Simulation summary

According to r2SCAN+U, the FeBaKO3 (021) surface [#64] (terminated by Ba over O, from the bulk band edges) has an electron affinity of 0.10 eV.
According to r2SCAN+rVV10, the Ba4Si2Te5Se3 (011) surface [#1] (terminated by Ba over Te, from the bulk band edges) has an electron affinity of 2.37 eV.
At the r2SCAN level, the HoAl3B4O12 (10-11) surface [#155] (terminated by O over O and B, from the bulk band edges) (remark: 4f levels left out) shows an electron affinity of 1.52 eV.
At the r2SCAN+U level, the Co3YO6 (010) surface [#12] (terminated by CoO2 over YCoO2, from the bulk band edges) shows an electron affinity of 3.76 eV.
At the HSE06 level, the (100) surface of YPS [Pnma] (ending in P over YS, from the bulk band edges) shows an electron affinity of 3.75 eV.
According to HSE06, the GeSe2 (010) surface [#43] (terminated by a half-occupied layer of Se over Ge, from the bulk band edges) has an electron affinity of 4.47 eV.
According to HSE06, the KGeON (010) surface [#29] (terminated by K over O, from the bulk band edges) has an electron affinity of -0.64 eV.
At the r2SCAN+U level, the CrBa2O3F (001) surface [#129] (terminated by F over Ba, from the bulk band edges) shows an electron affinity of -0.49 eV.